{"formula": "LaY4Cu5", "sg": "P4/mmm", "case": "Lu substituting for Y (site 2 of 2), 1 in 16", "xc": "PET-OMat-S (machine-learned potential)", "substitution energy [eV]": -0.06}
{"formula": "AlIr2NbSr", "sg": "No. 119", "case": "Zr-for-Nb substitution (Zr_Nb), on 1 of 5 sublattice sites", "xc": "DFT-PBEsol", "substitution energy [eV]": -0.76}
{"formula": "Ge7Si3", "sg": "No. 119", "case": "Sb-for-Ge substitution (Sb_Ge) (site 3 of 4), on 1 of 21 sublattice sites", "xc": "optB88-vdW", "remark": "doubtful: it includes the strain energy of another functional's geometry", "substitution energy [eV]": 1.09}
{"formula": "Zn4HfSnO8", "sg": "P2/m", "case": "N substituting for O (next to 2 Sn and 2 Zn), 1 in 16", "xc": "DFT-r2SCAN", "substitution energy [eV]": 4.72}
{"formula": "TiCu2AgS4", "sg": "No. 121", "case": "Sb-for-S substitution (Sb_S), on 1 of 16 sublattice sites", "xc": "optPBE-vdW", "remark": "doubtful: it includes the strain energy of another functional's geometry", "substitution energy [eV]": 1.54}
{"formula": "4Hb-TaSe2", "sg": "P63/mmc", "case": "Y substituting for Ta (site 2 of 2), 1 in 12", "xc": "BEEF-vdW", "remark": "doubtful: it includes the strain energy of another functional's geometry", "substitution energy [eV]": -0.89}
{"formula": "LiScTi2O6", "sg": "Pmc21", "case": "Mg substituting for Li, 1 in 4", "xc": "r²SCAN+rVV10", "remark": "doubtful: it includes the strain energy of another functional's geometry", "substitution energy [eV]": 0.27}
{"formula": "hcp Co", "case": "substitutional Hf (Hf_Co), on 1 of 36 sublattice sites", "xc": "MACE-MPA-0 (machine-learned potential)", "substitution energy [eV]": -0.07}
{"formula": "AlCu4CoRu2", "sg": "No. 160", "case": "Mn-for-Ru substitution (Mn_Ru) (next to 3 Al, 1 Co, 7 Cu and 3 Ru), on 1 of 8 sublattice sites", "xc": "DFT (LDA)", "remark": "doubtful: it includes the strain energy of another functional's geometry", "substitution energy [eV]": 0.22}
{"formula": "Ni6CoRuSi8", "sg": "No. 6", "case": "Ge-for-Si substitution (Ge_Si) (site 7 of 8), on 1 of 16 sublattice sites", "xc": "r²SCAN+rVV10", "substitution energy [eV]": 0.55}
{"formula": "AgSbS", "sg": "No. 62", "case": "O-for-S substitution (O_S), on 1 of 8 sublattice sites", "xc": "r²SCAN+rVV10", "substitution energy [eV]": -0.45}
{"formula": "AlB2-type TaB2", "sg": "P6/mmm", "case": "V substituting for Ta, 1 in 8", "xc": "LAK", "remark": "doubtful: it includes the strain energy of another functional's geometry", "substitution energy [eV]": -0.35}
{"formula": "PbZn3S4", "sg": "P-43m", "case": "substitutional B on the Zn site, 1 in every 12 substituted", "xc": "DFT (LDA)", "remark": "doubtful: it includes the strain energy of another functional's geometry", "substitution energy [eV]": 2.50}
{"formula": "Sr2GeO4", "sg": "P21/c", "case": "S substituting for O (site 1 of 4), 1 in 16", "xc": "MACE-MPA-0 (machine-learned potential)", "substitution energy [eV]": 2.78}
{"formula": "AlIn2Sc2N5", "sg": "No. 166", "case": "Hf-for-Sc substitution (Hf_Sc), on 1 of 8 sublattice sites", "xc": "DFT-PBEsol", "substitution energy [eV]": 0.71}
{"formula": "GaPd9Zr2", "sg": "No. 123", "case": "Ta-for-Zr substitution (Ta_Zr), on 1 of 4 sublattice sites", "xc": "vdW-DF2", "substitution energy [eV]": 1.53}